Computed values

HSE06@PBE gives Mo4SeTe7 (P3m1, no. 156) (+0.5% uniaxial strain parallel to [1-100]) a theoretical band gap of 0.88 eV.